EAM (force field) gives ordered TaW1.5Mo0.5 in Cmm2 a lowest optical phonon at the zone centre (negative if imaginary) of 54.95 cm⁻¹.

LDA predicts that chalcopyrite Ga2PAs in I-42d has a volume of 21.2 Å³/atom.